Simulation summary

the gas-phase reaction B(OiPr)3 → B(OH)(OiPr)2 + propene / transition-state theory on CCSD(T)//PBE0-D3(BJ) (remark: not checked against measurements) / common logarithm of the unimolecular rate coefficient in the high-pressure limit (s⁻¹), 200 °C -15.7 / common logarithm of the unimolecular rate coefficient in the high-pressure limit (s⁻¹), 300 °C -10.5 / common logarithm of the unimolecular rate coefficient in the high-pressure limit (s⁻¹), 400 °C -6.8
bulk LaCl3 (P63/m), etch reaction LaCl3(s) + CO(g) → LaCl3(CO)(g) / r²SCAN+rVV10 / overall reaction energy per removed atom 2.98 eV
bare Si(100), with buckled dimers (p(2×2)), one impact of a neutral 35 eV Ar atom, incident along the normal, aimed at a point 0.1 Å from the highest Si atom, on a line that passes 0.10 Å from Si at the top and 1.82 Å from Si 1.4 Å below the top, slab at 0 K / r²SCAN molecular dynamics (remark: one trajectory, not a mean) / final E_k(remaining atoms) at t = 459 fs 7.51 eV / potential energy change at the end of the simulation (459 fs) 11.63 eV / total energy absorbed by the damping that represents the bulk at the final time of 459 fs 14.48 eV
isolated neutral Se–Ag atom pair, lowest-lying state found, central collision (b = 0), energy in the centre-of-mass frame / scalar-relativistic r²SCAN (remark: not checked against measurements) / apsis of the collision at 1 eV 1.847 Å / apsis of the collision at 3 eV 1.758 Å / apsis of the collision at 10 eV 1.586 Å / apsis of the collision at 30 eV 1.374 Å / apsis of the collision at 100 eV 1.120 Å / apsis of the collision at 300 eV 0.894 Å
low-density amorphous InGaZnO4 (4.75 g/cm³), O atom (bonded to 1 In, 1 Ga and 1 Zn; to 1 In, 1 Ga and 2 Zn without the defect; 2.69 Å from the defect) at interstitial H (charge +1; as a hydroxyl; nearest metals Ga at 2.4 Å, In at 2.7 Å, Zn at 2.9 Å, In at 2.9 Å and Zn at 3.2 Å) / r2SCAN (remark: not checked against measurements; a learned potential made the glass; without the cell's charged background, about 0.2 eV higher per unit of positive charge; with the core hole its sign may differ) / initial-state O 1s core-level shift (CLS) from the mean O binding energy in the defect-free film -0.21 eV / initial-state O 1s core-level binding energy shift relative to the same atom in the defect-free structure 0.11 eV
cyclo[C(CHCH3)CHCHCHCH]* on Rh(211) / detailed balance with unit sticking on r²SCAN+rVV10//rev-vdW-DF2 (remark: the same calculation in rev-vdW-DF2 missed its lab check on binding energies; the slab's lower magnetic state isn't used) / log10 k_des (s⁻¹) at 200 °C -25.3 / log10 k_des (s⁻¹) at 300 °C -17.6 / log10 k_des (s⁻¹) at 400 °C -12.2
gaseous ScCl2I, name: dichloroiodoscandium / ωB97X-D3(BJ) / harm. freq. (mode 1/6, ascending) 66 1/cm / harm. freq. (mode 2/6, ascending) 69 1/cm / harm. freq. (mode 3/6, ascending) 83 1/cm / harm. freq. (mode 4/6, ascending) 264 1/cm / harm. freq. (mode 5/6, ascending) 443 1/cm / harm. freq. (mode 6/6, ascending) 492 1/cm
nickel monosilicide (Pnma, orthorhombic), unsupported (010) film with a thickness of 0.67 nm, made, 4 atomic planes, ordered array of 3.5 O adatoms per nm² on the upper surface, at 300 K, current flow in the [100] direction / r2SCAN (remark: not checked against measurements) / Sharvin conductance per unit width with E_F shifted by -0.2 eV 3.17 G₀/nm / Sharvin conductance per unit width with E_F shifted by -0.1 eV 3.50 G₀/nm / Sharvin conductance per unit width with E_F shifted by +0.1 eV 3.30 G₀/nm / Sharvin conductance per unit width with E_F shifted by +0.2 eV 4.35 G₀/nm
(Li, Ta)-codoped w-AlN with Li on 8.33% and Ta on 8.33% of cation sites, stress-free, Al40Li4Ta4N48 SQS supercell, one configuration / r²SCAN+rVV10 / clamped static relative permittivity perpendicular to the c axis 8.92 / ε_33^S (static) 13.43
the gas-phase reaction Ti(MeCp)(OtBu)3 → Ti(MeCp)(OtBu)2 + OtBu / r²SCAN-D4//PBE0-D3(BJ) (remark: not checked against measurements) / BDE_298 364.4 kJ/mol
pristine copper (111) substrate, N atom (bonded to 2 C and Si) of intact adsorbed SiH3(NiPr2), 1.14 nm⁻² coverage / PBEsol ΔSCF on r²SCAN+rVV10 geometries (remark: its lab check passed, but had no case like this; at best metastable, as a reacted form is lower) / N 1s core-electron binding energy (CEBE) from E_F on a scale anchored to one measured line 398.18 eV
amorphous oxide with a metal composition of In:Ga:Zn = 4:1:1, O atom (of those within 4 Å) whose 1s level changes most at an O vacancy holding one H (charge -1; with two electrons trapped on metals) / HSE06 ΔSCF on r²SCAN geometries (remark: not checked against measurements; a learned potential made the glass; without the cell's charged background, about 0.2 eV higher per unit of positive charge; most sites may ionize in a larger cell; some sites aren't minima in HSE06; some sites include a lasting rearrangement of the glass; most sites are probably less stable than at charge +1) / O 1s XPS binding-energy shift from the element's mean in the defect-free film (10-site average) -0.42 eV / shift in O 1s core-electron binding energy (ΔCEBE) from the O average of the film without defects, minimum of 10 sites -1.02 eV / O 1s core-level binding energy shift relative to the O average in the defect-free film (maximum over 10 sites) 0.13 eV
OH-terminated amorphous SiO2 (4.1 OH nm⁻²), C atom (in C6H16HfN2; bonded to 2 H, N and C; one of 2 alike) of the adsorbed product of the step O-H* + O-Hf(NEtMe)3* → (O)2Hf(NEtMe)2* + HNEtMe (earlier: Hf(NEtMe)4 binds at O-H and loses NEtMe as HNEtMe), 0.69 nm⁻² coverage / r²SCAN on r²SCAN+rVV10 geometries (remark: one small patch, and a learned potential made the glass; the surface is metastable, as it has a lower form; the product may have lower forms) / C Bader charge (ground state) 0.40 e / Bader charge of C with the core hole (hole charge included) -0.72 e / extra electrons in the adsorbate's Bader volumes with the core hole relative to the ground state (overestimate of charge transfer) 0.10
a parallel bilayer of H-MoTe2 in AbA AbA stacking, at -2% biaxial strain, sites lettered from the bottom, anions in capitals / r²SCAN+rVV10 (remark: not checked against measurements) / total energy referenced to the AbA BcB-stacked structure 76.17 meV per unit cell / vertical distance between the nearest atomic planes of adjacent layers 4.270 Å
wurtzite AlN with Y on 16.7% of the cation sites, stress-free, one quasi-random Al40Y8N48 cell / r²SCAN+rVV10 / average Born effective charge of Al perpendicular to the c axis 2.57 e / average Born effective charge of Al, ∥ c 2.70 e / average Born effective charge of Y perpendicular to the c axis 3.21 e / average Born effective charge of Y, ∥ c 3.41 e / average Born effective charge of N perpendicular to the c axis -2.68 e / average Born effective charge of N, ∥ c -2.82 e
surface reaction CCHCHC_ads → CHCHC_ads + C_ads over Ru(10-11) / RPBE//rev-vdW-DF2 (remark: not checked against measurements) / ΔE_rxn (species adsorbed separately) -0.12 eV
atomic S adsorbed on Si0.5Ge0.5(100)-(2×1), with one H on each dimer atom, coverage 0.82 per nm² / HSE06-D3//r²SCAN+rVV10 (remark: not checked against measurements; one random arrangement of the alloy; a bond of the surface opens) / adsorption energy E_ads (negative = exothermic) -4.33 eV
SiH3Cl adsorbed on fluorinated monoclinic HfO2(-111), with 18.3 F per nm², coverage 0.76 per nm², intact / r²SCAN+rVV10 (remark: not checked against measurements; the surface is metastable, as it has a lower form) / adsorption energy E_ads (negative = exothermic) -0.44 eV
amorphous In2O3, O atom (bonded to 3 In; 3.33 Å from the defect) at an O vacancy holding one H (charge +1; as H on metal; the missing O was bonded to 4 In; nearest metals In at 2.0 Å, In at 2.5 Å, In at 2.6 Å, In at 3.0 Å and In at 3.7 Å) / r2SCAN (remark: not checked against measurements; a learned potential made the glass; without the cell's charged background, about 0.2 eV higher per unit of positive charge; with the core hole its sign may differ) / initial-state O 1s core-level shift (CLS) from the mean O binding energy in the defect-free film -0.40 eV / initial-state O 1s core-level binding energy shift relative to the same atom in the defect-free structure 0.09 eV
bare CoSi2(111), ending in a Si-Co-Si trilayer, Cl atom (bonded to Si and Co of the surface; one of 2 alike) of reacted SiCl4 (split into Cl2Si (on Co) and 2 × Cl (on Co and Si)), coverage 0.91 per nm² / RPBE ΔSCF on r²SCAN+rVV10 geometries (remark: not checked against measurements; other products may be lower) / Cl 2p3/2 core-electron binding energy shift (ΔCEBE) relative to Cl bound to Si in an isolated SiCl4 molecule once the adsorbate-free substrate's work function is added -2.78 eV
gas-phase reaction e + SeO2Br2 → SeOBr2 + O⁺ + 2e / PBE0-D3(BJ)//ωB97X-D3(BJ) (remark: not checked against measurements) / 0 K thermochemical limit for the reaction 16.03 eV
gaseous ZrCpF2⁻, anion of: (cyclopentadienyl)difluorozirconium / ωB97M-V//ωB97X-D3(BJ) / lowest-energy spin multiplicity 1
Mo(110)-(2×1) with 0.5 ML of O in threefold hollow sites, C atom (bonded to 3 H and N; one of 8 alike) of intact adsorbed Hf(NMe2)4, 0.89 nm⁻² coverage / r²SCAN ΔSCF on r²SCAN+rVV10 geometries (remark: not checked against measurements; partly dissociated, with a bond stretched by over 18%; at best metastable, as a reacted form is lower; the hole is probably overscreened in this small cell; a charge-transfer final state, so the main line may lie higher) / binding-energy shift ΔE_B of the C 1s level from that of C bound to 3 H and N in gaseous Hf[N(CH3)2]4 after addition of the adsorbate-free surface's work function φ 0.30 eV / final-state (screening) part of the C 1s shift (relative to C bonded to 3 H and N in gaseous Hf(NMe2)4, after adding the adsorbate-free surface's work function) -1.05 eV
Al (Fm-3m), Ru-F pair (Ru on Al's site and F off-centre on a vacant Al site), 108-site supercell, 4.35 Å apart, on lattice sites 2.82 Å apart, sharing no host neighbours, F beside 3 Al / RPBE on rescaled r²SCAN geometries (remark: the same calculation in r2SCAN missed its lab check on indium's pairs in Cu and Ag; takes r2SCAN's k-mesh correction, which is too large for this functional; may include binding to the vacancy beside F; may not be converged with the k-mesh) / pair binding energy (positive when binding is favorable) 0.071 eV
gas-phase dissociative electron attachment e⁻ + TiF3(NMe2) → TiF2(NMe2) + F⁻ / B2GP-PLYP-D3(BJ)//ωB97X-D3(BJ) (remark: not checked against measurements) / 0 K thermochemical limit for the reaction 2.54 eV
amorphous In-Ga-Zn oxide (In:Ga:Zn = 1:1:2), In atom (bonded to 6 O; 3.76 Å from the defect) at an O vacancy holding one H (charge +1; as H on metal; the missing O was bonded to 1 In and 3 Zn; nearest metals Zn at 1.8 Å, In at 2.1 Å, Zn at 2.3 Å, Zn at 2.5 Å and Zn at 3.6 Å) / HSE06 on r²SCAN geometries (remark: such values missed their lab check, which had only other elements; a learned potential made the glass) / ¹¹⁵In nuclear quadrupole coupling constant (C_Q) -310 MHz
gaseous Ga2(NMe2)4(Me)2 in the saturated vapor over solid Ga2(NMe2)4(Me)2, ordered model of a disordered molecular solid, P21/c symmetry, primitive-cell Z = 4 / r²SCAN+rVV10//rev-vdW-DF2 (remark: the same calculation in rev-vdW-DF2 missed its lab check on differences between like compounds; melting and decomposition are ignored) / molar fraction at a saturation vapour pressure of 1 Torr 1
wurtzite ZnO with Mg on 8.33% of the cation sites, stress-free, one quasi-random Zn44Mg4O48 cell, lowest unconstrained path found for polarization reversal in 48 formula units / HSE06 on r²SCAN+rVV10 geometries / calculated bandgap (at the transition state) 2.77 eV
reaction 3/2 Mo(s) + MoCl5(g) → 5/2 MoCl2(s) / rev-vdW-DF2 (remark: this method missed its lab check, putting depositions too far uphill) / ZPE-uncorrected reaction energy (electronic energies only) -3.11 eV / free energy change of the reaction at 200 °C, 1 bar of each gas -1.89 eV / free energy change of the reaction at 300 °C, 1 bar of each gas -1.65 eV / free energy change of the reaction at 400 °C, 1 bar of each gas -1.41 eV
fcc Ir(100) roughened by a half-monolayer strip of its own atoms between two straight steps, step edges separated by terraces of approximately 13.6 Å, cell area in the surface plane 74 Å² / r²SCAN + Boltzmann transport (remark: this method missed its lab check) / diffuse scattering fraction 1 - p (0 for specular scattering) 0.546 / one surface's contribution to (ρ − ρ_0)d in a thick film, averaged over all current directions 4.05 μΩ cm nm / thickness times the resistivity added by one surface of a thick film, for [011] current running along the steps 3.11 μΩ cm nm / product of film thickness and extra resistivity from each surface of a thick film, in the [01-1] direction across the step edges 4.99 μΩ cm nm
reaction Sc(Me-amd)Cp2(g) + 23/4 [AlH(CH3)2]2(g) → Al3Sc(s) + 12/5 AlCp(g) + 61/10 Al(CH3)3(g) + 2 HCN(g) + 59/10 H2(g) + 47/10 CH4(g), Me-amd: N,N'-dimethylacetamidinate / optB88-vdW//rev-vdW-DF2 (remark: this method missed its lab check, putting depositions too far uphill) / ZPE-uncorrected reaction energy (electronic energies only) 9.52 eV / free energy change of the reaction at 200 °C, 1 bar of each gas -0.38 eV / free energy change of the reaction at 300 °C, 1 bar of each gas -2.26 eV / free energy change of the reaction at 400 °C, 1 bar of each gas -4.12 eV
regular Zn–O bond near the interface between amorphous InGa3Zn2O8 and amorphous HfO2 on top of it, 0.2 Å into the amorphous InGa3Zn2O8 from interface 2, total charge 0, reaction: Zn-O + H2 → Zn-H + H-O / r2SCAN (remark: one path at one site in one model; not checked against measurements) / relative energy of the initial state (zero: separated neutral site and H2 gas molecule) 1.40 eV / apparent activation energy relative to the separated neutral site and gas-phase H2 1.52 eV / energy of the final state with respect to the neutral site plus free H2 0.79 eV